First-principles data

bare W(110), F atom (bonded to 2 W of the surface; one of 2 alike) of reacted hexafluorobutadiene (split into 3 × F (on W) and C4F3 (on W)), coverage 0.88 per nm² by r2SCAN+rVV10 (remark: other products may be lower) => minimum F–W bond distance to the substrate 2.07 Å, length of the longest bond from fluorine to surface tungsten 2.16 Å, height above the topmost non-hydrogen atom of the adsorbate-free surface 1.7 Å